Simulation summary

At the r²SCAN level, V2Ti2SiC3 [P63/mmc] shows a volume of 11 Å³ per atom. At the r²SCAN level, PtNiLa3 [P21/m] shows a shear modulus of 14 GPa and a Young's modulus of 39 GPa. According to r²SCAN+rVV10, the neutral point defect v(Se) in V4SiSe4S4 [I-4m2] has a change of the net moment by a vacancy of 2.04 μB. At the r²SCANh level, MnSn7Nb8O28 [C2] shows a volume of 14 Å³ per atom. According to r²SCAN, CdBeSe2 [I-42d] has a net moment of 0.0 μB per atom. At the r²SCAN level, U2YO7 [R-3m] shows a volume of 13 Å³ per atom. At the r²SCAN level, YNiSi [Pnma] shows a density of 5.73 g/cm³, an energy above competing phases of 9 meV/atom, a cohesive energy of 5.31 eV/atom and a states at Fermi level of 0.55 per eV per atom. According to r²SCAN+rVV10, Cu2GeSe2S [Cmc21] has a shear modulus of 32 GPa and a Young's modulus of 84 GPa. At the r²SCAN level, Ga3Hf2Sc [Imm2] shows a net moment of 0.0 μB per atom. At the r²SCAN+rVV10 level, the (110) surface of Zr3Ni3Sb4 [I-43d] (no spin) shows a work function of 4.6 eV. According to r²SCAN, Sr6ZrO8 [Fm-3m] has a depth of the self-trapped hole's level of 1.67 eV and a hole self-trapping energy of 0.617 eV. At the r²SCAN level, a magnesium niobate(1 1 0) slab [P21/c] shows an ionization potential of 7.8 eV. According to r²SCAN, Y5Sb4S [C2/m] has a mean surface energy of the equilibrium shape of 0.562 J/m², a flatness of the equilibrium shape of 1, an elongation of the equilibrium shape of 1.05, a sphericity of the equilibrium shape of 0.81 and a formation energy of a 5 nm particle of -1.403 eV per atom. At the r²SCAN level, a neutral O vacancy in Sr6TaO8 [Fm-3m] shows a change of the net moment by a vacancy of -1.09 μB. According to r²SCAN, a Ti3P-type La3Ge(1 1 0) slab has a work function of 2.6 eV. According to G0W0@r²SCAN (with r²SCAN's spin-orbit coupling added), Ag4Hg3Sn2Se9 [P1] has a calculated least direct gap by G0W0 with spin-orbit coupling of 0.99 eV and a calculated excess of the least direct gap over the band gap by G0W0 with spin-orbit coupling of 0.00 eV. According to r²SCAN+rVV10, Sc3GeSe2 [Immm] has a density of 4.95 g/cm³, an energy above competing phases of -19 meV/atom, a cohesive energy of 5.31 eV/atom and a states at Fermi level of 0.31 per eV per atom. At the HSE06 level, lead lutetium tantalate [Fm-3m] shows a calculated least direct gap of 3.48 eV, a calculated band gap with spin-orbit coupling of 3.10 eV, a density of 10.08 g/cm³ and an energy above competing phases of 92 meV/atom. According to r²SCAN, the (001) surface of Ruddlesden-Popper Ba2SnO4 [I4/mmm] has a semilocal electron affinity of 0.59 eV and a semilocal ionisation energy of 4.02 eV. At the r²SCAN level, SnRh2La [P63/mmc] shows an energy of formation of -0.8 eV per atom. At the r²SCAN level, an In4La9(3 0 1) slab [I4/m] shows a work function of 3.2 eV. At the r²SCAN level, a neutral La vacancy in LaPdSn2 [Cmcm] shows a change of the net moment by a vacancy of 0.00 μB. According to band alignment (HSE06, as a correction to r²SCAN+U+rVV10), an erbium chromite(1 2 1) slab [Pnma] (remark: about 0.4 eV more on a face of like energy; 4f levels left out) has a barrier for electrons from CdTe by HSE06 at the most stable face of 1.76 eV. At the r²SCAN level, scandium monotelluride [Fm-3m] shows a shear modulus of 33 GPa and a Young's modulus of 84 GPa. At the r²SCAN level, the (0001) surface of Fe3SnGe2 [P6/mmm] shows an adsorption energy of H by r2SCAN of -0.76 eV, an adsorption energy of O by r2SCAN of -0.23 eV and an adsorption energy of H less that of O by r2SCAN of -0.53 eV. According to r²SCAN, Zr3HfO [Pm-3m] has a density of 8.34 g/cm³, an energy above competing phases of 40 meV/atom, a cohesive energy of 6.44 eV/atom and a states at Fermi level of 0.68 per eV per atom. According to r²SCAN, a MgSrAs2O7(1 0 -2) slab [P21/c] has a surface energy of 0.8 J/m². At the r²SCAN level, the (101) surface of chalcopyrite CuInS2 [I-42d] shows a surface energy of 0.5 J/m². According to r²SCAN+rVV10, a Na2BSO4F3(3 0 2) slab [P-1] has a surface energy of 0.4 J/m². At the r²SCAN+rVV10 level, BeY4I5 [C2/m] shows a density of 5.12 g/cm³, an energy above competing phases of -5 meV/atom, a cohesive energy of 4.01 eV/atom and a states at Fermi level of 0.31 per eV per atom. At the r²SCAN level, a Ta5B6(0 8 1) slab [Cmmm] shows a work function of 4.7 eV. According to the study of a defect in DD-RSH-CAM (with r²SCAN's lattice and size correction), the point defect V(Zn) in ZnHg2S3 [Cmc21] has a defect's donor level by DD-RSH-CAM, below the conduction-band bottom of 0.64 eV, a defect's acceptor level by DD-RSH-CAM, above the valence-band top of 1.03 eV and a defect's deepest level by DD-RSH-CAM, from the nearer band edge of 0.64 eV.